Computed values

At the r²SCAN ΔSCF on r²SCAN+rVV10 geometries level, a surface Mo atom (bonded to 10 Mo, and to C and O of the adsorbate; 0.1 Å above the adsorbate-free surface's top heavy atom; one of 6 alike) beside the adsorbed product of the step W(CO)6 → W(CO)5* + CO* on pristine molybdenum (110) substrate (coverage = 0.89/nm2) (remark: its lab check passed, but had no case like this; the product may have lower forms) shows a Mo 3d5/2 BE (vs. EF, one-point calibration to experiment) of 227.83 eV, a Mo 3d5/2 BE shift from the substrate signal of -0.06 eV, an initial-state contribution to the Mo 3d5/2 core-level shift relative to the substrate peak of 0.07 eV and a final-state term of ΔEB(Mo 3d5/2) relative to the substrate peak of -0.13 eV.